Simulation summary

SrZnTi2O6 (C2/c)
functional: r2SCAN+SOC
valence-band spin splitting: 0.00 meV
k-linear spin-splitting coefficient of the valence band: 0.00 eV Å
CB spin splitting: 0.00 meV
spin-splitting coefficient α for conduction electrons: 0.00 eV Å